{"formula": "a free-standing (111) film of 2 cation layers cut from non-polar orthorhombic (Pbcn) HfO2", "case": "indexed on a 4.9 × 5.7 × 5.2 Å cell, bare", "xc": "one-shot HSE06 on r²SCAN+rVV10 orbitals and geometries", "remark": "not checked against measurements; the k-mesh can miss a band edge", "electron affinity from the bulk CBM, averaged over both surfaces [eV]": 1.61}
{"formula": "substrate-free ZrO2 film 8 cation layers thick, cut parallel to the (110) plane of the monoclinic P21/c crystal", "case": "biaxially strained by +1.5%, no adsorbates", "xc": "HSE06 on r²SCAN+rVV10 geometries", "remark": "not checked against measurements; the k-mesh can miss a band edge", "electron affinity from the bulk CBM, averaged over both surfaces [eV]": 1.51}
{"formula": "a free-standing (010) film of 4 cation layers cut from polar orthorhombic (Pca21) Hf0.5Zr0.5O2", "case": "polar axis c, Hf and Zr in alternate planes, in-plane lattice relaxed, with areas as cut, bare", "xc": "HSE06 on r²SCAN+rVV10 geometries", "remark": "not checked against measurements; the k-mesh can miss a band edge", "electron affinity from the bulk CBM, averaged over both surfaces [eV]": 2.93}